PET-OMat-S (machine-learned potential) run on ordered Ge0.2Si0.8C (Cm), +1.5% biaxial strain parallel to (100) finished: volume = 11.3 Å³ per atom
HSE run on MnPS3 (C2/m), +1.6% biaxial strain parallel to (001) finished: magnetic moment = 0.00 μB per atom
rev-vdW-DF2 run on InFeSeTe (P3m1) finished: density = 6.152 g/cm³, mean distance to the nearest neighbour = 2.579 Å, lattice constant a = 4.172 Å, lattice constant c = 13.51 Å, mean distance from the Fe site to its 4 nearest neighbours = 2.448 Å
HSE run on InP (P63/mmc) finished: theoretical band gap = 0.00 eV; vs measured: InP (phase not stated): band gap 1.34 eV (ion-implanted)
LDA run on TiTaSi4 (P21/m), P21/m configuration, 33% heteroatomic pairs finished: density of states within about 0.4 eV of the Fermi level = 0.399 states/eV per atom, energy relative to the P21/m order with 67% unlike pairs = 0.142 meV/atom
GGA-PBEsol run on Fe2AlO4 (Imma) (remark: not the ground state; doubtful: the run may have ended in a false, metastable or unconverged electronic or spin state) finished: magnetic moment = 1.28 μB per atom
GGA-PBE run on β-Sn3N4 (remark: without LO-TO splitting) finished: highest zone-center phonon = 730 cm⁻¹
GGA-PBEsol run on FeCoPt2 (Fm-3m) (remark: not the ground state) finished: density of states within about 0.2 eV of the Fermi level = 1.451 states/eV per atom, mean Fermi velocity = 2.471 10⁵ m/s, spin polarisation near the Fermi level = -82.13 %, elastic constant C11 = 133.0 GPa, elastic constant C12 = 278.2 GPa, elastic constant C44 = 128.7 GPa